Simulation summary

| Compound | Space group | Case | Functional | Remark | Result |
|---|---|---|---|---|---|
| BiCsTe₂ | R3m | - | PET-OMat-S (machine-learned potential) | - | C44 13.32 GPa; largest normal-mode wavenumber at the simulation cell's Brillouin-zone center 120.4 1/cm; Poisson's ratio (Hill) 0.284; speed of sound (longitudinal, polycrystalline) 2.607 km s⁻¹; S-wave velocity of the polycrystalline material 1.433 km s⁻¹; Debye temperature Θ_D from the average sound velocity 136.5 K |
| Ta2Cr3Co | R-3m | - | MACE-MPA-0 (machine-learned potential) | - | C44 77.11 GPa; largest normal-mode wavenumber at the simulation cell's Brillouin-zone center 239.1 1/cm; Poisson's ratio (Hill) 0.328; speed of sound (longitudinal, polycrystalline) 5.140 km s⁻¹; S-wave velocity of the polycrystalline material 2.602 km s⁻¹; Debye temperature Θ_D from the average sound velocity 363.8 K |
| CuGeAsS | R3m | - | MACE-MPA-0 (machine-learned potential) | - | C44 22.11 GPa; Poisson's ratio (Hill) 0.313; speed of sound (longitudinal, polycrystalline) 4.438 km s⁻¹; S-wave velocity of the polycrystalline material 2.314 km s⁻¹; Debye temperature Θ_D from the average sound velocity 281.0 K |
| FeMnNi₂ | P4/mmm | 1/1 superlattice | PET-OMat-S (machine-learned potential) | not the ground state | C44 119.8 GPa; Poisson's ratio (Hill) 0.197; speed of sound (longitudinal, polycrystalline) 4.698 km s⁻¹; S-wave velocity of the polycrystalline material 2.887 km s⁻¹; Debye temperature Θ_D from the average sound velocity 423.7 K |